Simulation summary

monoclinic UTlTe2Br in P21/m, No. 11
functional: r2SCAN+rVV10
ΔEf: -0.94 eV per atom

(AlxRh1−x)2O3 (x = 0.75) in R-3c, No. 167, configurationally random alloy
functional: DFT-r2SCAN
ΔEf: -2.66 eV per atom

SrPt0.5Cu1.5Sb2 in P4/nmm, random alloy
functional: DFT-r2SCAN
remark: The cell didn't keep the structure that is given, since the atoms of one kind of site moved 0.24 Å together, so its values are those of a distorted form
ΔEf: -0.58 eV per atom

monoclinic BiCaCsO3 in P21/m, No. 11
functional: r2SCAN+rVV10
ΔEf: -2.02 eV per atom

PtxTi1−xSe2 (x = 0.952) in P-3m1, No. 164, configurationally random alloy
functional: r2SCAN+rVV10
ΔEf: -0.47 eV per atom

Mo0.943W0.057Se2 in R3m, random alloy
functional: r2SCAN+rVV10
ΔEf: -0.75 eV per atom

trigonal AsTeAt in P3m1, No. 156
functional: r2SCAN+rVV10
ΔEf: -0.06 eV per atom

MnIr0.5Ga0.5 in P4/mmm, random alloy
functional: DFT-r2SCAN
ΔEf: -0.34 eV per atom

CaMo0.5Mn0.5O3 in Pnma, random alloy
functional: r2SCAN+U
ΔEf: -2.62 eV per atom

Zn0.875Mg0.125V2O4 in I41/a, random alloy
functional: r2SCAN+U
ΔEf: -2.38 eV per atom

Pd1−xCux (x = 0.254) in Fm-3m, No. 225, configurationally random alloy
functional: DFT-r2SCAN
ΔEf: -0.05 eV per atom

Ag0.1Cu0.9AlO2 in R-3m, random alloy
functional: DFT-r2SCAN
ΔEf: -2.27 eV per atom

trigonal Zr3IBr7 in P3m1, No. 156
functional: r2SCAN+rVV10
ΔEf: -1.52 eV per atom

MnxIn1−xPd3 (x = 0.25) in I4/mmm, No. 139, configurationally random alloy
functional: DFT-r2SCAN
ΔEf: -0.46 eV per atom

YVxCr1−xO3 (x = 0.75) in Pnma, No. 62, configurationally random alloy
functional: r2SCAN+U
ΔEf: -3.27 eV per atom

rock-salt LaSe
functional: r2SCAN+rVV10
ΔEf: -2.27 eV per atom
experiment: formation enthalpy -405 kJ/mol (cubic, 298 K)

GexPt1−xO2 (x = 0.75) in P42/mnm, No. 136, configurationally random alloy
functional: DFT-r2SCAN
ΔEf: -1.51 eV per atom

rhombohedral SnNiO3 in R3c, No. 161
functional: r2SCAN+U
ΔEf: -1.65 eV per atom

Bi3SbTe6 in R-3m
functional: r2SCAN+rVV10
ΔEf: -0.24 eV per atom

NaCl-type ZrAs
functional: DFT-r2SCAN
ΔEf: -1.27 eV per atom

Ti0.75Sc0.25Au4 in I4/m, random alloy
functional: DFT-r2SCAN
ΔEf: -0.38 eV per atom

monoclinic CaSb2O4 in C2/m, No. 12
functional: r2SCAN+rVV10
ΔEf: -2.06 eV per atom

Pt0.619Hf0.381Se2 in P-3m1, random alloy
functional: r2SCAN+rVV10
ΔEf: -0.81 eV per atom

trigonal Ni2Te in P-3m1, No. 164
functional: r2SCAN+rVV10
ΔEf: -0.12 eV per atom

AgBiS2 in R-3m
functional: DFT-r2SCAN
ΔEf: -0.31 eV per atom
experiment: AgBiS2 (phase not stated): formation enthalpy -118.6 kJ/mol (298 K, EMF)

Ruddlesden-Popper Cu2K3F7
functional: DFT-r2SCAN
ΔEf: -2.47 eV per atom

BxAl1−xN (x = 0.946) in P63/mmc, No. 194, configurationally random alloy
functional: r2SCAN+rVV10
remark: The cell didn't keep the structure that is given, since its atoms moved up to 1.0 Å from their sites, so its values are those of a distorted form
ΔEf: -1.36 eV per atom

triclinic CoCu2F8 in P-1, No. 2
functional: r2SCAN+U+rVV10
ΔEf: -1.82 eV per atom

W(S1−xSex)2 (x = 0.111) in P63/mmc, No. 194, configurationally random alloy
functional: r2SCAN+rVV10
ΔEf: -0.88 eV per atom

TaxNi1−xB (x = 0.233) in Cmcm, No. 63, configurationally random alloy
functional: DFT-r2SCAN
remark: The cell didn't keep the structure that is given, since its atoms moved up to 1.1 Å from their sites, so its values are those of a distorted form
ΔEf: -0.28 eV per atom

Zn2Sn2As3P in C2
functional: r2SCAN+rVV10
ΔEf: -0.25 eV per atom

α-TcCl3
functional: r2SCAN+rVV10
ΔEf: -0.98 eV per atom